(11$\bar{2}$0)-oriented TiSiC$_2$ surface (space group P3m1, #156), 6.5-Å-thick slab | DFT (PBE) (remark: doubtful: it includes the strain energy of another functional's geometry) | E$_{surf}$: 1.94 J m⁻²
In$_3$AuNi$_2$ (space group Cmmm, #65) | PET-OMat-S (machine-learned potential) | cell volume per atom: 19.3 Å^3/atom
(010)-oriented WP$_2$ surface (space group Cmc2$_1$, #36), 11.1-Å-thick slab | BLYP | DOS within ~0.2 eV of E$_F$: 0.381 states/eV per atom
Mg2HgZnO4 (space group P4/mmm), neutral O vacancy (next to 2 Hg and 4 Mg), 32-atom cell, from the pure elements | r2SCAN meta-GGA | defect formation energy: 1.23 eV
BiSbTe$_3$ (space group C2/m, #12), free-standing 2D crystal, 1 monolayer | PBE+D3(BJ) | mean nearest-neighbour (NN) spacing: 3.024 Å | height difference Δz between the highest and lowest atoms: 7.510 Å | lattice parameter along the a axis: 4.287 Å | lattice parameter b: 7.436 Å
δ′-NbN (space group P63/mmc) | DFT (PBE) | DOS within ~0.2 eV of E$_F$: 0.205 states/eV per atom | average electron speed at the Fermi level: 4.463 10⁵ m/s
GeSiCSn (space group Pm, #6), point defect v$_\text{Si}^{×}$ (next to 4 Ge), 24-site supercell | r2SCAN meta-GGA | DOS within ~0.4 eV of E$_F$: 0.124 states/eV per atom
HgKAs (space group P6$_3$/mmc, #194), point defect Sn$_\text{As}$, Sn doping level: 5.56% | HSE03 (remark: doubtful) | M$_{tot}$ per cell: 1 μB
(11$\bar{2}$0)-oriented delafossite InCuO$_2$ surface (space group R$\bar{3}$m, #166), 10.1-Å-thick slab | DFT-LDA | ionization energy: 5.05 eV
ordered In$_{0.75}$Al$_{0.25}$N (space group Cm, #8), point defect Si$_\text{N}$ (site 3 of 4), 1 of 16 replaced | optB88-vdW (remark: doubtful) | M$_{tot}$ per cell: 0.092 μB | largest local magnetic moment (spin contribution): 0.038 μB
AlFeLa$_2$O$_6$ (space group R$\bar{3}$, #148) | DFT (PBE) (remark: not the ground state) | formation energy: -2.80 eV per atom
HfSiC2 (space group R3m), (11-20) surface, 4.9 Å film | PET-MAD-S 1.6 (machine-learned potential) | E$_{surf}$: 1.86 J m⁻²